Calculated properties

crystal	system	functional	remark	d(F–B) [Å]	height along the surface normal, measured from the adsorbate-free slab's topmost heavy atom [Å]
Si0.5Ge0.5(100) with Si–OH and Ge–H on every dimer, alternating sides along the dimer row	F atom (bonded to B; one of 3 alike) of intact adsorbed BF3, adsorbed at a surface density of 0.82 × 10¹⁴ per cm²	r²SCAN+rVV10	one random arrangement of the alloy	1.37	-0.2